compound & space group & system & functional & remark & result \\
\hline
rutile TiO2 with 2 La for Ti and 1 O vacancy in 8 formula units & - & lowest arrangement found, (110) film at -2% biaxial strain, space group P1, the ideal rutile cell's axes a ≤ b & DFT-PBEsol & the same calculation in r2SCAN+rVV10 missed its lab check; the rutile cell is probably only metastable; the rutile cell is partly reconstructed; for one orientation of the dopants; r2SCAN+rVV10 missed a lab check of how strain shifts anatase's soft mode; undoped rutile TiO2 comes out much too soft & frequency of the soft mode polarized along a 222 1/cm; polar soft-mode frequency ω$_{SM}$ along b 253 1/cm; c-axis soft-mode frequency 113 1/cm; soft-mode fraction of the ionic dielectric constant along a 0.09; b-axis soft-mode contribution normalized to the b-axis ionic dielectric constant 0.09; soft-mode dielectric strength normalised to the sum over all polar phonons (E ∥ c) 0.14 \\
rock salt MgO & - & complex formed by a Mg-site vacancy and Mg-site Li, in its lowest form at each charge & DD-r2SCAN & the pair may not be bound; the supercell may bias an open shell's anisotropy; not checked against measurements & algebraically smallest eigenvalue of P$_{ij}$, the elastic dipole tensor, in the -2 charge state with E$_{F}$ at the valence-band edge (positive if the crystal expands) 3.6 eV; middle of the three eigenvalues of the elastic dipole P, charge state q = -2, Fermi level pinned at the VBM, P > 0 for expansion 5.8 eV; largest principal value of the elastic dipole tensor in charge state -2 with the Fermi level at the VBM (positive for lattice expansion) 6.8 eV \\
elementary step AlClF* → AlF* + Cl* at the Al/Ir-terminated (110) surface of IrAl & - & - & optB88-vdW//rev-vdW-DF2 & the same calculation in rev-vdW-DF2 missed its lab check & forward activation barrier from the adsorbed reactant 0.48 eV \\
the aqueous cleavage of the Ge-Si bond of GeH-Si at a corner of a ten-atom cage cut from silicon and capped with H, as on a (111) face, with Si elsewhere (a cluster model of SiGe) by OH⁻ & - & 3 further explicit waters, etchant at 1 mol/L, direct path with no adduct & PBE0-D3(BJ)/SMD//B3LYP-D4 & this method missed its lab check; ωB97M-V's barriers for Ge and SiGe are far above those from measured etch rates & free energy of activation ΔG$_{act}$ (25 °C, max. rise from reactants or any prior minimum) 130.9 kJ mol⁻¹; log10 of the Eyring rate constant per bond (s⁻¹) at 25 °C and 1 M etchant -10.1 \\
single Mo atom adsorbed on the Cu(111) surface at 1/4 ML Cl coverage & - & - & r2SCAN+rVV10 & this method missed its lab check on metal adatoms; the adatom is metastable, as it's lower once it enters or rearranges the surface; functionals disagree on its spin; the added element's arrangement is assumed & adatom adsorption energy E$_{ads}$ (gas-phase atom as zero, negative if bound) -3.880 eV \\
gaseous PbBr⁻ & - & triplet, anion of: lead monobromide & ωB97M-V//ωB97X-D3(BJ) & the singlet is spin-contaminated, so the true gap is probably about twice this & singlet–triplet electronic energy gap (E$_{S}$ − E$_{T}$) 0.18 eV \\
HfZrO$_{4}$ & #7 & Hf-site Pt, net spin 0 μB at charge -2 and 1 μB at charge -3, in a metastable form at charge -3 & HISS + one-dimensional multiphonon theory with HSE06 coupling & one charge is never the lowest (negative U); such values missed their lab check badly, and real capture can be far faster & direct multiphonon electron capture cross-section at 300 K, charge state -2 3.5e-19 cm² \\
O vacancy in amorphous In–Ga–Zn–O with a cation ratio In:Ga:Zn of 2:1:1 & - & Fermi level at the conduction band minimum, against ½O2 & HSE06 (relaxed in HSE06) & a learned potential made the glass; not checked against measurements & standard deviation across samples of the minimum formation energy plus long-range diffusion barrier, charge +2 0.26 eV \\